With PBE+D4, we obtain for ZnSiN2 (R3m) a V/N of 10.6 Å3/atom. With DFT-PBE, we obtain for ZrTi2GeO8 (P2) (-1.5% uniaxial strain along [010]) a V/N of 12.2 Å3/atom. With DFT-PBE, we obtain for Ge$_{2}$Si (Imm2, orthorhombic) a V/N of 22.5 Å3/atom. Calculations on CaZn$_{2}$Cu$_{3}$ (Cmmm, orthorhombic) with DFT-r2SCAN yield a V/N of 15.7 Å3/atom.